Calculated properties

Compound & Space group & System & Method & Remark & Result \\
\hline
indium tantalum selenide (InTaSe$_{2}$) & P$\bar{6}$m2 & - & r2SCAN & - & cell volume per atom 24 Å³/atom \\
ScC$_{2}$O$_{3}$ & P$\bar{1}$ & - & r2SCAN+rVV10 & - & frequency of the lowest-lying optical mode 134 cm⁻¹; highest optical phonon frequency for q → 0 including the nonanalytic term 1833 cm⁻¹; summed width of the hyperbolic frequency windows 615 cm⁻¹; ω$_{min}$ of the polar optical modes 134 cm⁻¹ \\
intermetallic ErGa$_{4}$ & Cmmm & - & r2SCAN & 4f moments left out & net magnetic moment μ 0.0 Bohr magnetons per atom \\
Na5TaO5 & C2/c & temperature: 300 & r2SCAN & - & phonon thermal conductivity κ$_{ph}$ in the direction where it is highest, from the Boltzmann equation with r2SCAN at 300 K 3.73 W m⁻¹ K⁻¹; κ$_{L}$ (avg., isotopically pure, 300 K, r2SCAN-BTE) 3.06 W m⁻¹ K⁻¹; proportion of heat-carrying phonon scattering due to four-phonon interactions in an r2SCAN BTE calculation at 300 K 8 %; MFP below which phonons contribute 50% of κ$_{lat}$ at 300 K (r²SCAN, BTE) 19.5 nm \\
intermetallic MnFe$_{7}$ & R$\bar{3}$m & - & r2SCAN & - & net magnetic moment μ 2.8 Bohr magnetons per atom \\
CsHgBO$_{3}$ & P2$_{1}$3 & - & HSE06 & - & cell volume per atom 19 Å³/atom \\
sodium calcium lanthanum nitride (NaCaLaN$_{2}$) & P3m1 & - & r2SCAN+rVV10 & - & maximum thickness-extensional electromechanical coupling k_t² 12.2 %; largest d$_{33}$ over all crystal orientations 54.4 pC/N; e$_{33}$,max 2.38 C/m2; maximum e$_{31}$,f 3.59 C/m2; highest longitudinal piezoelectric g constant 104.6 mV m/N; largest ratio of the squared effective piezoelectric coefficient e$_{31}$,f to the absolute permittivity 25.5 GPa \\
As$_{2}$Te$_{2}$S & R$\bar{3}$m & - & r2SCAN+D4 & - & theoretical density 5.63 g/cm³; decomposition energy (negative if stable) 35 meV atom⁻¹ \\
intermetallic ThPtSn & P6$_{3}$mc & - & r2SCAN & - & computed energy gap 0.0 eV \\
GeMoAsTe2 & P-3m1 & - & r2SCAN & or more & heaviest principal electron mass 50 m_0; hole effective mass in the heaviest direction 50 m_0 \\
lithium cadmium scandium fluoride (LiCdScF$_{6}$) & P$\bar{3}$1c & - & r2SCAN & - & theoretical density 4.20 g/cm³; decomposition energy (negative if stable) 32 meV atom⁻¹; cohesive energy 4.73 eV/atom \\
Al4CO4 & Cm & - & r2SCAN & - & conduction-band effective mass 0.39 m_0 \\
ThGeMoO$_{7}$ & R3m & - & r2SCAN & - & ε(0) 6 \\
LaB$_{3}$N$_{4}$ & P$\bar{6}$2c & - & PBE0 & - & E$_{g}$ (PBE0) 3.39 eV \\
lanthanum gallium silicide (LaGaSi) & I4$_{1}$md & - & PBEsol & - & minimum eigenvalue of the electron-phonon resistivity tensor ρ$_{e}$-ph at 300 K 51.60 micro-ohm cm; electrical resistivity anisotropy ratio (max/min) 1.06; electron-phonon resistivity at 77 K in the Ziman approximation 8.78 micro-ohm cm; phonon-limited TCR at 300 K 0.36 % per K; Drude scattering time τ at 300 K 21.9 fs; PBEsol plasma energy 2.06 eV \\
Ti$_{3}$O$_{2}$S$_{4}$ & C2/m & - & r2SCAN, of the electrons alone, at long wavelengths & - & optical index n 3.176; birefringence magnitude 1.474 \\
HfZrSeS$_{5}$ & Pm & - & r2SCAN, averaged at 300 K & - & direction-averaged hole mass 1.57 m_0 \\
tetragonal Pr-Pd-Zn compound PrPd5Zn2 & No. 139 & - & PBEsol & - & K$_{0}$ 143 GPa \\
TbSiBO$_{5}$ & P3$_{1}$ & - & r2SCAN & - & theoretical density 5.48 g/cm³; decomposition energy (negative if stable) 12 meV atom⁻¹ \\
potassium calcium yttrium oxide (KCa$_{2}$YO$_{4}$) & Fmm2 & - & r2SCAN & - & formation enthalpy -3.0 eV/atom \\
MgP$_{4}$ (magnesium tetraphosphide) & P2$_{1}$/c & - & r2SCAN+rVV10 & - & computed Kane energy E$_{P}$ of the lowest direct interband transition 0.00 eV \\
silver scandium sulfide (AgScS$_{2}$) & C222$_{1}$ & - & r2SCAN+rVV10 & - & ε(0) 18 \\
TeO2 & P212121 & - & r2SCAN+rVV10 & - & orientation-averaged dn/dp 20.86 10⁻³ per GPa; maximum acousto-optic figure of merit M$_{2}$ for longitudinal waves 56.41 10⁻¹⁵ s³/kg; Brillouin figure (n⁷p²/ρv)_max 1063 10⁻⁹ m² s/kg \\
rhombohedral calcium niobium nitride CaNbN2 & No. 166 & - & PET-OMAD, quasi-harmonic to first order (on a structure that the potential relaxed and DFT didn't) & - & orientationally averaged coefficient of linear thermal expansion α at 300 K from a machine-learned interatomic potential 8.4 ×10⁻⁶ K⁻¹; average coefficient of linear thermal expansion between 300 and 1000 K from a machine-learned interatomic potential 9.8 ×10⁻⁶ K⁻¹; Grüneisen γ (300 K, ML potential) 1.74; linear thermal expansion coefficient along the a axis at 300 K from a machine-learning potential 10.7 ×10⁻⁶ K⁻¹; b-axis CTE at 300 K (ML potential) 10.7 ×10⁻⁶ K⁻¹; axial thermal expansivity (1/c)(dc/dT) at 300 K from an ML potential 3.9 ×10⁻⁶ K⁻¹ \\